Crystal, Case, Theory, Remark, Quadrupole coupling C_Q of ¹⁷O [MHz]
amorphous InGaZnO4 (cooled at 3 K/ps), "O atom (bonded to 2 In and 1 Ga; 2.96 Å from the defect) at an O vacancy holding two H (charge 0; as two H on metals; the missing O was bonded to 2 In and 1 Zn; nearest metals In at 2.0 Å, In at 2.1 Å, Zn at 2.2 Å, Ga at 2.9 Å and Zn at 3.3 Å)", HSE06 on r2SCAN geometries, such values missed their lab check; a learned potential made the glass, 5.40